Computed values

With HISS, we obtain for GeMoSi [P3₂12] (+0.75% biaxial strain in the (0001) plane) a theoretical smallest direct gap of 1.113 eV, an energy relative to the unstrained cell of 2.015 meV/atom and a mean in-plane stress, positive in tension of 3.081 GPa.